| Crystal | System | Functional | Ground-state partial charge on calcium from Bader analysis [e] | Shift in the QTAIM atomic charge of Ca from its value in the defect-free crystal [e] |
|---|---|---|---|---|
| cubic calcium fluoride | sodium substituting for calcium neighboring a hydrogen interstitial, charge 0, atom: Ca with 8 F at 2.24 to 2.48 Å and 1 H at 2.31 Å, 2.3 Å from the defect | r2SCAN | 1.68 | -0.01 |